Calculated properties

## hydroxylated monoclinic HfO₂ (001) facet with 7.6 μ-OH groups per nm², C atom (bonded to H and 2 O) of intact adsorbed HCOOH, adsorbed at an areal density of 0.95/nm²
r²SCAN ΔSCF on r²SCAN+rVV10 geometries results
remark: not checked against measurements; at best metastable, as a reacted form is lower; less sure, as electrons probably drifted into a level that the hole pulls down
core-level C 1s binding-energy shift (relative to C bonded to H and 2 O in gaseous HCOOH): -1.11 eV
final-state (screening) part of the C 1s shift (relative to C bonded to H and 2 O in gaseous HCOOH): -1.99 eV